DFT results

compound  symmetry  case  experiment  functional  specific surface energy [J/m²]
low cristobalite (silica)  -  (001) facet, slab thickness = 6.8 Å  SiO2 (amorphous): mean surface energy = 0.27 J/m² (surface enthalpy)  PET-MAD-S 1.6 (machine-learned potential)  2.17
BeZn2S2Te  Imm2  (010) surface, 3.9 Å film  -  PBE  0.26
GeSb2Te4  R-3m  (10-11) surface, 7.3 Å film  -  LDA  0.49
PdNiSi<sub>2</sub>(010)  Pmmn  slab thickness = 9.9 Å  -  r²SCAN  1.35